Simulation summary

* rutile tin dioxide (space group P4$_{2}$/mnm), complex formed by a fluorine substitutional on oxygen and an aluminum substitutional on tin, charge +1, spin 1/2, about Cs symmetry, nucleus: F with 2 Sn at 2.18 to 2.19 Å and 1 Al at 2.21 Å, part of the defect, 2.98 Å from the atom with the most spin: PBEsol on HSE06 geometries Voronoi atomic spin population ρ 0.000 electrons
* zinc-blende InP (space group F-43m), O on P's site next to S on P's site, charge +1, spin 1/2, about Cs symmetry, nucleus: In with 4 P at 2.55 to 2.58 Å, 4.39 Å from the atom with the most spin, mean of 2 alike: PBEsol on HSE06 geometries (remark: this charge is never the stable one) Voronoi atomic spin population ρ 0.012 electrons
* 4H-silicon carbide, iridium substitutional on silicon, 4H polytype, charge -1, spin 1, on the hexagonal site of Si, about Cs symmetry, nucleus: Ir with 4 C at 2.01 to 2.08 Å, part of the defect and with the most spin: r2SCAN on HSE06 geometries (remark: the ground state is unsure) Voronoi atomic spin population ρ 0.786 electrons
* monoclinic hafnium oxide (space group P2$_{1}$/c), complex formed by a scandium substitutional on hafnium and a carbon substitutional on oxygen, charge +2, spin 1/2, on the O site with 3 Hf at a mean 2.08 Å, about C1 symmetry, nucleus: Sc with 6 O at 2.04 to 2.24 Å and 1 C at 2.65 Å, part of the defect, 2.65 Å from the atom with the most spin: r2SCAN on HSE06 geometries Voronoi atomic spin population ρ 0.002 electrons
* ordered Hf$_{0.5}$Zr$_{0.5}$O$_{2}$ (space group Pc), complex formed by a tungsten substitutional on hafnium and a silicon substitutional on hafnium, polar orthorhombic phase, Hf and Zr in alternate (001) planes, charge 0, spin 1, about C1 symmetry, nucleus: Hf with 7 O at 2.03 to 2.30 Å, 3.74 Å from the atom with the most spin: DD-PBE0 on HSE06 geometries Voronoi atomic spin population ρ 0.012 electrons
* HfSiO$_{4}$ (hafnium silicate) (space group I4$_{1}$/amd), complex formed by a phosphorus substitutional on silicon and an aluminum substitutional on silicon, charge +1, spin 1/2, about Cs symmetry, nucleus: P with 4 O at 1.54 Å, part of the defect, 5.23 Å from the atom with the most spin: PBEsol on HSE06 geometries Voronoi atomic spin population ρ 0.000 electrons
* BN (space group F-43m), Co on B's site, charge 0, spin 1, about Cs symmetry, nucleus: B with 4 N at 1.53 to 1.58 Å, 2.6 Å from the atom with the most spin, mean of 2 alike: r2SCAN on HSE06 geometries Voronoi atomic spin population ρ 0.006 electrons
* zinc-blende Si$_{0.5}$Ge$_{0.5}$ (space group F-43m), complex formed by fluorine at an interstitial site and a boron substitutional on silicon, an ordered alloy, charge -1, spin 1/2, about C3v symmetry, nucleus: Ge with 4 Si at 2.39 to 2.40 Å, 3.32 Å from the atom with the most spin, mean of 3 alike: PBEsol on HSE06 geometries (remark: this charge is never the stable one; probably depends on the cell's size) Voronoi atomic spin population ρ 0.016 electrons
* diamond (carbon), complex formed by sulfur on a lattice site and sulfur on a lattice site, charge -1, spin 1/2, about Cs symmetry, nucleus: C with 2 C at 1.48 Å and 2 S at 1.66 to 1.92 Å, 1.66 Å from the atom with the most spin, mean of 2 alike: r2SCAN on HSE06 geometries Voronoi atomic spin population ρ 0.095 electrons
* zinc-blende GaAs (space group F-43m), Pd on Ga's site, charge 0, spin 3/2, about Td symmetry, nucleus: Ga with 4 As at 2.45 Å, 8.01 Å from the atom with the most spin, mean of 12 alike: DD-PBE0 on HSE06 geometries (remark: the ground state is unsure) Voronoi atomic spin population ρ 0.007 electrons
* corundum (alumina), complex formed by a zirconium substitutional on aluminum and a silicon substitutional on aluminum, charge +1, spin 1/2, about C1 symmetry, nucleus: Si with 6 O at 1.69 to 1.91 Å, part of the defect, 3.31 Å from the atom with the most spin: hybrid DFT (HSE06) (remark: this charge is never the stable one) Voronoi atomic spin population ρ 0.011 electrons, l = 0 projected spin population in the atom's PAW sphere 0.007 electrons, net p-electron spin within the atom's projector augmented-wave sphere 0.004 electrons, d-projected spin magnetization within the atom's PAW sphere 0.001 electrons
* zircon-type ZrSiO$_{4}$, oxygen divacancy, charge -3, spin 1/2, about C1 symmetry, nucleus: Zr with 6 O at 2.13 to 2.72 Å and 1 Zr at 3.09 Å, 3.09 Å from the atom with the most spin: hybrid DFT (HSE06) Voronoi atomic spin population ρ 0.197 electrons, l = 0 projected spin population in the atom's PAW sphere 0.020 electrons, net p-electron spin within the atom's projector augmented-wave sphere 0.004 electrons, d-projected spin magnetization within the atom's PAW sphere 0.110 electrons, N$_{f}$↑ − N$_{f}$↓ in the atom's PAW sphere 0.001 electrons